Formula & Space group & Case & Theory & Remark & Result \\
\hline
Ir (iridium) & Fm-3m, #225 & step running along the [1-12] direction on the (110) facet, unreconstructed monolayer-high step modeled by a (13 11 -1) vicinal slab with 13.3 Å terraces, site-averaged over Ir having 11 neighbors within a radius of 3.25 Å & GGA-PBEsol & - & outward displacement from the bulk site (normal to the vicinal surface) 0.05 Å; mean change in its bond lengths from the bulk -0.4 %; centre of its occupied d states (relative to the Fermi level) -3.72 eV \\
CaO (quicklime) & Fm-3m, #225 & (110) surface plane, 15.2 Å slab model cleaved across an interlayer gap of 1.69 Å, relaxed with (1×1) periodicity, each face ending in Ca and O, O atom 0.03 Å deeper than the atom nearest the vacuum & r²SCAN & - & outward displacement from the bulk site -0.15 Å; lateral displacement from the bulk site 0.00 Å; Bader charge -1.52 e; shortest O-Ca distance 2.256 Å \\
Rh & Fm-3m & step along [1-10] on the (110) surface, unreconstructed, one layer high, from the vicinal (5 5 -1) surface with terraces 9.4 Å wide, mean over the Rh atoms with 7 neighbours within 3.20 Å & GGA-PBEsol & - & outward displacement from the bulk site (normal to the vicinal surface) -0.12 Å; mean change in its bond lengths from the bulk -2.0 %; centre of its occupied d states (relative to the Fermi level) -2.37 eV \\
W & Im-3m & step along [010] on the (100) surface, unreconstructed, one layer high, from the vicinal (501) surface with terraces 7.9 Å wide, for the W atom with 11 neighbours within 3.28 Å & GGA-PBEsol & - & outward displacement from the bulk site (normal to the vicinal surface) 0.01 Å; mean change in its bond lengths from the bulk -1.0 %; centre of its occupied d states (relative to the Fermi level) -2.56 eV \\
BaSnO$_{3}$ (barium stannate) & Pm-3m, #221 & (100) surface plane, cubic perovskite structure, 16.5 Å slab, relaxed in the 1×1 cell, cut between atomic planes 2.07 Å apart, with Ba and O outermost on one side and Sn and O on the other, on the side cut with Ba and O outermost, for the outermost O atom & r²SCAN & may depend on the slab's thickness & outward displacement from the bulk site -0.02 Å; lateral displacement from the bulk site 0.00 Å; Bader charge -1.41 e; shortest O-Sn distance 2.037 Å \\
Cu3Sn & Pmmn & (011) surface, D0a structure, axes b < c < a, 16.0 Å slab, relaxed in the 1×1 cell, cut between atomic planes 0.61 Å apart, with Cu outermost on both sides, for the Sn atom 0.42 Å below the outermost atom & r²SCAN & - & outward displacement from the bulk site 0.28 Å; lateral displacement from the bulk site 0.03 Å; Bader charge 0.24 e; shortest Sn-Cu distance 2.596 Å \\
Ni (nickel) & Fm-3m, #225 & step running along the [010] direction on the (100) facet, unreconstructed monolayer-high step modeled by a (401) vicinal slab with 6.9 Å terraces, site-averaged over Ni having 8 neighbors within a radius of 2.94 Å & GGA-PBEsol & - & outward displacement from the bulk site (normal to the vicinal surface) -0.06 Å; mean change in its bond lengths from the bulk -1.3 %; centre of its occupied d states (relative to the Fermi level) -1.73 eV; atomic magnetic moment 0.73 μB \\
TiSi$_{2}$ (titanium disilicide) & Cmcm, #63 & (100) surface plane, C49 structure, axes a < c < b, 15.9 Å slab, relaxed in the 1×1 cell, a cut that shares one atomic plane's atoms between the two sides, with 1 Ti and 1 Si per cell outermost on one side and 1 Ti and 3 Si per cell on the other, on the side cut with 1 Ti and 3 Si per cell outermost, for the outermost Si atom & r²SCAN & r2SCAN probably overstates the clean faces' magnetism & outward displacement from the bulk site 1.01 Å; lateral displacement from the bulk site 2.19 Å; Bader charge -0.03 e; shortest Si-Si distance 2.312 Å; atomic magnetic moment 0.00 μB \\
RuAl (ruthenium aluminide) & Pm-3m, #221 & kink in the [1-11]-oriented step on the (110) surface, non-reconstructed vicinal (10 7 -2), kinks 12.0 Å apart, terraces 8.9 Å wide, Al-poor kink (ΔN_Al = −0.5 vs. crystal plus terraces), Al site with CN = 13 (cutoff 3.09 Å) & GGA-PBEsol & - & outward displacement from the bulk site (normal to the vicinal surface) -0.21 Å; mean change in its bond lengths from the bulk -1.6 % \\
BeO (beryllium oxide) & P6$_{3}$mc, #186 & (0001) surface plane, wurtzite structure, slab thickness 21.9 Å, 1×1 cell relaxed, cleavage across the 1.65 Å interplanar gap, Be and O terminations, surface O atom on the O-terminated side & r²SCAN & may depend on the slab's thickness & outward displacement from the bulk site -0.09 Å; lateral displacement from the bulk site 0.00 Å; Bader charge -1.44 e; shortest O-Be distance 1.588 Å; atomic magnetic moment 0.29 μB \\
Co (cobalt) & P6$_{3}$/mmc, #194 & step running along the [0001] direction on the (10-10) facet, average over 7-fold coordinated Co atoms (cutoff 2.92 Å) on the unreconstructed (6-1-50) vicinal surface, monolayer-high steps, 13.5 Å wide terraces with closely spaced top two planes, PBEsol minimum-energy edge termination with 7-fold coordinated Co as its least coordinated atom & GGA-PBEsol & - & outward displacement from the bulk site (normal to the vicinal surface) -0.10 Å; mean change in its bond lengths from the bulk -2.2 %; centre of its occupied d states (relative to the Fermi level) -2.15 eV; atomic magnetic moment 1.85 μB \\
BN & F-43m & (111) surface, 18.8 Å slab, relaxed in the 1×1 cell, cut between atomic planes 1.56 Å apart, with B outermost on one side and N on the other, on the side cut with N outermost, for the outermost N atom & r²SCAN & may depend on the slab's thickness; the slab has begun to turn into another phase & outward displacement from the bulk site 0.88 Å; lateral displacement from the bulk site 0.00 Å; Bader charge -2.24 e; shortest N-B distance 1.474 Å; atomic magnetic moment 0.02 μB \\
MgAl$_{2}$O$_{4}$ (magnesium aluminate) & Fd-3m, #227 & (311) surface plane, spinel structure, 14.6 Å slab, relaxed in the 1×1 cell, a cut that shares one atomic plane's atoms between the two sides, with O outermost on both sides, on one of the slab's two faces, for the Al atom 0.95 Å below the outermost atom & r²SCAN & may depend on the slab's thickness & outward displacement from the bulk site -0.07 Å; lateral displacement from the bulk site 0.15 Å; Bader charge 2.49 e; shortest Al-O distance 1.832 Å \\
Pt & Fm-3m & step along [010] on the (100) surface, unreconstructed, one layer high, from the vicinal (701) surface with terraces 13.7 Å wide, for the Pt atom with 6 neighbours within 3.32 Å & GGA-PBEsol & - & outward displacement from the bulk site (normal to the vicinal surface) -0.19 Å; mean change in its bond lengths from the bulk -3.5 %; centre of its occupied d states (relative to the Fermi level) -2.50 eV \\
RhSi (rhodium silicide) & P2$_{1}$3, #198 & (100) surface plane, B20 structure, 18.7 Å slab, relaxed in the 1×1 cell, cut between atomic planes 1.43 Å apart, with Rh and Si outermost on both sides, for the Rh atom 0.80 Å below the outermost atom & r²SCAN & - & outward displacement from the bulk site -0.01 Å; lateral displacement from the bulk site 0.03 Å; Bader charge -0.78 e; shortest Rh-Si distance 2.453 Å \\
Rh$_{2}$Si & Pnma, #62 & (001) surface plane, Co$_{2}$Si-type structure (b < a < c), 22.1 Å slab relaxed in a 1×1 cell, cleaved between atomic planes 0.80 Å apart, Rh-terminated on both sides, Rh atom 0.77 Å below the outermost atom & r²SCAN & r2SCAN probably overstates the clean faces' magnetism & outward displacement from the bulk site 0.00 Å; lateral displacement from the bulk site 0.03 Å; Bader charge -0.52 e; shortest Rh-Si distance 2.374 Å \\